First-principles data

AuLiS2Sr in P2/c, #13 was studied in r2SCAN shifted to the HSE06 gap, where its refractive index at 589 nm approximately along c* equals 2.28, its refractive index nb at 589 nm equals 2.50 and its refractive index at 589 nm in a direction 5° from the a axis equals 2.51.
Within r2SCAN+U shifted to the HSE06 gap, Br8CeNa2Pu in P2/m, #10 is found to have a refractive index at 589 nm in a direction 38° from the a axis of 1.69, a refractive index nb at 589 nm of 1.75 and a refractive index (589 nm, 41° from c) of 1.76.
C5H7Br2ClN2O in P21/c, #14 was studied in r2SCAN+rVV10 shifted to the HSE06 gap, where its refractive index (589 nm, 35° from c) equals 1.58, its refractive index nb at 589 nm equals 1.95 and its refractive index at 589 nm in a direction 30° from the a axis equals 2.01.
Within r2SCAN+U shifted to the HSE06 gap, HfO6V2 in C2/m, #12 is found to have a refractive index at 589 nm in a direction 41° from the a axis of 2.03, a refractive index nb at 589 nm of 2.08 and a refractive index (589 nm, 33° from c) of 2.19.
Within r2SCAN+rVV10 shifted to the HSE06 gap, C15H9BF2O3 in P-1, #2 is found to have a refractive index at 589 nm in a direction 19° from the a axis of 1.53, an index of refraction at 31° to the b-axis for a wavelength of 589 nm of 2.10 and a refractive index (589 nm, 49° from c) of 2.59.
O8PuTh3 in R-3m, #166 was studied in r2SCAN shifted to the HSE06 gap, where its ordinary index no at 589 nm (E ⊥ c) equals 2.19 and its c-axis refractive index at 589 nm equals 2.12.
Within r2SCAN shifted to the HSE06 gap, La6RhGe2S14 in P1 is found to have a refractive index at 589 nm in a direction 13° from the a axis of 2.69, an index of refraction at 25° to the b-axis for a wavelength of 589 nm of 2.77 and a refractive index (589 nm, 56° from c) of 2.80.
CeHf3O8 in P1, #1 was studied in r2SCAN shifted to the HSE06 gap, where its index of refraction at 36° to the b-axis for a wavelength of 589 nm equals 2.21, its refractive index (589 nm, 27° from c) equals 2.23 and its refractive index at 589 nm in a direction 24° from the a axis equals 2.26.